DFT results

crystal  system  theory  remark  result
F-terminated monoclinic HfO2(001) (7.6 bridging F/nm²)  C atom (bonded to 3 H and N; one of 4 alike) of intact adsorbed SiMe2(NMe2)2, coverage 0.95 per nm²  r2SCAN on r2SCAN+rVV10 geometries  one of several forms of this termination; the surface is metastable, as it has a lower form  Bader charge of C (ground state) 0.41 e; Bader charge of C (with the core hole, counting its charge) -0.73 e; adsorbate's gain of Bader electrons with the core hole (which overstates the charge transfer) 0.08; range of the initial-state C 1s shifts over the like atoms (highest less lowest) 0.20 eV
hydroxylated α-cristobalite SiO2(101) (single silanols, 4.9 OH/nm²)  C atom (in C7H17HfN2O2; bonded to H and 2 O) of the adsorbed product of the step O-Hf(NEtMe)3* + HCOOH → O-Hf(NEtMe)2(O2CH)* + HNEtMe (earlier: Hf(NEtMe)4 binds at O-H and loses NEtMe as HNEtMe), coverage 0.61 per nm²  r2SCAN on r2SCAN+rVV10 geometries  the product may have lower forms; less sure, as electrons probably drifted into a level that the hole pulls down  Bader charge of C (with the core hole, counting its charge) 0.42 e; adsorbate's gain of Bader electrons with the core hole (which overstates the charge transfer) 0.13